ZrGe3O8 (Cmmm, #65) / LDA / Debye temperature (elastic) 688.1 K
In2LuGe (P4/mmm, #123) / PBEsol / Debye temperature (elastic) 217.8 K
NbCuO3 (R-3c, #167) / PBEsol / Debye temperature (elastic) 400.9 K
Au (Cmcm) / PET-OMAD-S (machine-learned potential) (remark: doubtful) / Debye temperature (elastic) 152.8 K; vs experiment: Au (fcc, Fm-3m): Debye temperature 165 K
BaSiO3 (Amm2, #38) / PBE / Debye temperature (elastic) 432.0 K
chalcopyrite MgGeAs2, keeping the MgSiAs2 lattice / PBEsol / Debye temperature (elastic) 265.9 K
AlGa4As5 (I-4m2, #119) / PET-MAD-S 1.6 (machine-learned potential) / Debye temperature (elastic) 332.0 K
wurtzite GaAs (P63mc, #186) / PBEsol / Debye temperature (elastic) 331.7 K; vs experiment: GaAs (F-43m): Debye temperature 344 K (0 K)
MgCdSSe (Pmm2, #25) / r2SCAN / Debye temperature (elastic) 237.4 K
Ge2Si (P3m1, #156) / PBE / Debye temperature (elastic) 410.8 K
hexagonal diamond Si (P63/mmc) / PBE / Debye temperature (elastic) 637.2 K; vs experiment: Si (Fd-3m): Debye temperature 658 K (value at 0 K)
MnZn3O4 (Pm-3m, #221) / rigid-ion Morse (force field) / Debye temperature (elastic) 596.4 K